First-principles data

amorphous TiO$_{2}$ film surface with an areal OH density of 4.1/nm², MoCl5 adsorbed on a full inhibitor layer of aniline (bound by aniline + OH* → C6H6N* + H2O; 2.7 per nm²), lateral cell area: 1.46 nm² | r²SCAN+rVV10 (remark: its electronic state is in doubt; one patch of a glass that a learned potential made) | shortest Cl–Ti distance between the molecule and the surface (Cl in the molecule, Ti in the surface): 2.53 Å | shortest Mo–O distance between the molecule and the surface (Mo in the molecule, O in the surface): 2.04 Å | z(Mo, precursor) − z(top heavy atom, undisturbed layer): -2.1 Å | Bader charge of the adsorbate: -0.78 e